Calculated properties

Q: What does transition-state theory on PBEsol with r²SCAN+rVV10's prefactor give for a single Ag adatom on 1.5% biaxially tensile-strained Cu(100) (remark: not checked against measurements)?
A: The per-path rate constant for hopping in the lowest-barrier direction at 25 °C is 16000 s⁻¹, the per-path rate constant for hopping in the lowest-barrier direction at 100 °C is 690000 s⁻¹, the per-path rate constant for hopping in the lowest-barrier direction at 250 °C is 5.2e+07 s⁻¹ and the per-path rate constant for hopping in the lowest-barrier direction at 400 °C is 5.7e+08 s⁻¹.